We ran G0W0 with spin-orbit coupling on ordered Mg0.2Zn0.8Te [P3m1, No. 156] and found that its calculated energy band gap is 2.36 eV.
When Mn3Al2Si3O12 [Ia-3d, No. 230] is calculated with r2SCAN+U, the bulk modulus K is 179 GPa. As measured, it has a bulk modulus of 174.2 GPa (spessartine).
When Y15VO16(O2)8 [Cm] is calculated with r2SCAN, the bulk modulus K is 156 GPa.
When HfNb5C4 [C2/m] (compare: mixture) is calculated with LDA, the LDA equilibrium volume is 12.85 Å³ per atom and the formation energy in the local density approximation is -0.623 eV atom⁻¹.
When PX-phase lead titanate is calculated with HSE06, the calculated energy band gap is 3.51 eV.
We ran r2SCAN on Mg5Ir3O12 [P-62m] and found that its calculated energy band gap is 0.00 eV.
When Ta3C [C2/m, No. 12] is calculated with r2SCAN, the volume is 15.0 Å³ per atom.
When PtGa [P4/mmm] is calculated with r2SCAN, the volume is 14.8 Å³ per atom.
We ran the study of adsorption in HSE06 (starting from r2SCAN's structures) on Hf3SiC2(0001) [P6_3/mmc, No. 194] and found that its CO adsorption energy (HSE06) is -3.017 eV.
We ran r2SCAN on PbIr2O6 [P-31m, No. 162] and found that its bulk modulus K is 95 GPa.
We ran r2SCAN on the (110) surface of Ti2WO6 [P42/mnm] (slab: large) and found that its r2SCAN E_ad(NH3) is -1.17 eV.
We ran r2SCAN on CaY2Mg5 [Cmmm] and found that its average formation energy E_f for a vacancy set is 1.29 eV.
When Ag2CdGeSe4 [I-4, No. 82] is calculated with HSE06, the volume is 26.7 Å³ per atom.
When Ba2Pd17 [R-3m, No. 166] is calculated with r2SCAN, the E_f is -0.21 eV atom⁻¹.
We ran r2SCAN on Ta6Mo5Fe [Immm] and found that its bulk modulus K is 227 GPa.
We ran r2SCAN on barium pyroborate [P2_1/c, No. 14] and found that its D_calc is 4.38 g/cm3, its signed distance to the hull of all other phases (positive above) is 4 meV per atom and its cohesive energy is 6.38 eV atom⁻¹.